DFT results

According to r2SCAN+rVV10, the reaction [CHO2]* + MoCl5 → Cl* + [CHO2]MoCl4 at a full inhibitor layer of HCOOH (bound by HCOOH + NH2* → CHO2* + NH3; 4.3 per nm²), less one molecule per cell, on a-Si3N4 with 4.3 NH2/nm² and 4.3 NH/nm² (surface cell area 1.16 nm²) (remark: an unconfirmed saddle; one patch of a glass that a learned potential made; the slab has a lower form) has a Bader charge of the reacting Si atom at the transition state of 3.15 e, a Bader charge of the reacting O atom at the transition state of -1.35 e, a Bader charge of the reacting Mo atom at the transition state of 2.15 e and a Bader charge of the reacting Cl atom at the transition state of -0.67 e. According to r2SCAN+rVV10, the etch step (*O)3SiF + H2O(g) → (*O)2SiF(OH) + *OH (H2O breaking the Si-O back bond) on SiO2 (amorphous, free surface OH: 1.4 nm⁻²) (reacting Si: initial d(Si-F) = 1.58 Å, d(Si-O) = 1.62, 1.64, 1.66 Å, 1.66 Å bond broken, 1.45 nm² supercell) (remark: one patch of a glass that a learned potential made; one site of one small amorphous model; the surface is metastable, as it has a lower form; charges from the smooth valence density) has a Bader charge of the reacting Si atom at the transition state of 3.25 e and a Bader charge of the reacting H atom at the transition state of 0.69 e.